formula, case, theory, remark, result
monoclinic HfO₂, "Hᵢ–Sc_Hf, charge 0, C1 symmetry, local vibrational mode: the 3rd highest of 3, a bend or wag of H across its bond to O", DFT-r2SCAN, may lie within the host's longitudinal optical band, harmonic isotopic shift on replacing ¹⁶O with ¹⁸O at a site 0.98 Å from the defect's H -2.7 cm-1
Si, "Niᵢ–C_Si, charge 0, Cs symmetry, local vibrational mode: the 2nd highest of 3 found about its light atoms", DFT-r2SCAN, further local modes may be missing, "harmonic vibrational frequency shift on substituting ¹³C for the defect's ¹²C -19.1 cm-1; Δω_harm (²⁸Si→³⁰Si, one Si at 2.00 Å from defect C) -1.8 cm-1"